Simulation summary

Gd₃NSe₃ in Pnma, No. 62 was studied in hybrid DFT (HSE06), where its calculated Eg equals 1.9 eV. Within DFT (r2SCAN), Ir₄Au₂B₃ in Amm2, No. 38 is found to have a formation enthalpy of -0.2 eV per atom. Within DFT (r2SCAN), VFe₂Pt in P4/mmm, No. 123 is found to have a volume per atom of 13 Å³/atom. Ba₂Te₂S₅ in P1̄, No. 2 was studied in r2SCAN + SOC, where its VB spin splitting equals 0.00 meV, its valence-band spin-splitting coefficient α equals 0.00 eV Å, its magnitude of the conduction-band spin splitting equals 0.00 meV and its spin-splitting parameter α of the conduction band equals 0.00 eV Å. ordered In₁.₅Al₀.₅F₃ in Fm3̄m, No. 225 was studied in DFT (r2SCAN), where its EFG tensor eigenvalue Vzz for Al equals 0.00 ×10²¹ V/m², its EFG tensor eigenvalue Vzz for F equals 5.52 ×10²¹ V/m² and its ηQ(F) equals 0.00. Within DFT (r2SCAN), zircon (ZrSiO₄) is found to have a m*_DOS (electrons) of 11 m_0, a conduction-band effective DOS at 300 K of 9.2e+20 per cm³, a gap to the next-higher conduction band of 0.00 eV, a mh of 2.4 m_0, a hole DOS effective mass of 3.5 m_0 and an effective density of states in the valence band at 300 K of 1.7e+20 per cm³. Ba₂(NO₃)(OH)₃ in P6̄2m, No. 189 was studied in DFT (r2SCAN), where its me* (∥ ab) equals 8.1 m_0 and its effective mass of electrons along the crystallographic c axis equals 3.5 m_0. Within r2SCAN+rVV10, TlAcGeS4 in P21/m is found to have an effective electron mass m*e (∥ [101̄]) of 0.47 m_0, a b-axis electron effective mass of 0.47 m_0 and an electron effective mass at 13° from [101] of 1.0 m_0. Rb₃CuCd₂F₉ in C2/m, No. 12 was studied in DFT (r2SCAN), where its m*_DOS (electrons) equals 7.1 m_0, its conduction-band effective DOS at 300 K equals 4.7e+20 per cm³, its CB1–CB2 separation within the CBM spin channel equals 1.72 eV, its mh equals 3.4 m_0, its hole DOS effective mass equals 4.8 m_0 and its effective density of states in the valence band at 300 K equals 2.6e+20 per cm³. Within DFT (r2SCAN), Ba₂Rh₃Ge in R3̄m, No. 166 is found to have a Re εr at 633 nm wavelength of -1.4 and an imaginary permittivity ε″ at 633 nm of 21. Ta3Nb4Au2 in C2/m was studied in DFT (r2SCAN), where its average Bader volume of Ta equals 17.2 Å³, its average Bader volume of Nb equals 16.1 Å³ and its average Bader volume of Au equals 22.1 Å³. Within r2SCAN+rVV10, Cs₂Ag₂CaBr₆ in C2/m, No. 12 is found to have a b-axis electron effective mass of 0.36 m_0, an effective mass of electrons along the crystallographic a axis of 0.37 m_0 and an electron effective mass perpendicular to the ab plane of 0.52 m_0.